Computed values

r²SCAN run on monoclinic (P21/c) ZrO2 with Y on 9.38% of the cation sites and V on 9.38% of the cation sites, stress-free, one quasi-random Zr26Y3V3O64 cell finished: mean strain-clamped static permittivity, electronic plus ionic = 23.0, lowest principal low-frequency permittivity at constant strain, electronic plus ionic = 17.9, intermediate principal value of the clamped static dielectric tensor = 24.4, largest eigenvalue of the static dielectric tensor at fixed strain = 26.7
GGA-PBEsol run on polar orthorhombic (Pca21) Hf0.5Zr0.5O2 with Mg on 3.12% of the cation sites and compensating vacancies on 1.56% of the O sites, (111) film at +2% biaxial strain, one quasi-random Zr16Hf15MgO63 cell (remark: not checked against measurements) finished: mean strain-clamped static permittivity, electronic plus ionic = 27.0, clamped out-of-plane dielectric constant of the film (static) = 25.7, ε_∞ (mean) = 5.24, static k value along the long a-axis at fixed strain = 22.4, ε_22^S (static) = 29.5, clamped static relative permittivity along the polar axis c = 29.2